Simulation summary

| formula | symmetry | method | result |
|---|---|---|---|
| Li3Mg5PbBi3 | R3m | r2SCAN shifted to the HSE06 gap with spin–orbit coupling | calculated absorption onset energy minus bandgap 0.46 eV; E_onset (direct absorption, α = 10/μm) 1.56 eV; absorption coefficient at 589 nm from direct transitions 22 per μm; ideal PCE at 0.5 μm absorber thickness (direct transitions only) 1.0 % |
| Nb2Sb2S7 | Imm2 | r2SCAN+rVV10 shifted to the HSE06 gap | calculated absorption onset energy minus bandgap 0.22 eV; E_onset (direct absorption, α = 10/μm) 1.10 eV; ideal PCE at 0.5 μm absorber thickness (direct transitions only) 22.5 % |
| Pb3TiO6 | Cmc2_1 | r2SCAN shifted to the HSE06 gap | calculated absorption onset energy minus bandgap 0.18 eV; E_onset (direct absorption, α = 10/μm) 2.66 eV; absorption coefficient at 589 nm from direct transitions 0.00 per μm; ideal PCE at 0.5 μm absorber thickness (direct transitions only) 17.5 % |
| Tl5AtCl4 | C2/m | r2SCAN shifted to the HSE06 gap with spin–orbit coupling | calculated absorption onset energy minus bandgap 0.12 eV; E_onset (direct absorption, α = 10/μm) 2.90 eV; absorption coefficient at 589 nm from direct transitions 0.00 per μm; ideal PCE at 0.5 μm absorber thickness (direct transitions only) 15.4 % |